Calculated properties

Hg on In's site in bixbyite In2O3 (Ia-3) (charge +1, on the In site with 6 O at 2.13 to 2.23 Å, atom: Hg with 6 O at 2.04 to 2.47 Å, part of the defect) was studied in r2SCAN meta-GGA, where its Hg Bader charge q (ground state) equals 1.38 e.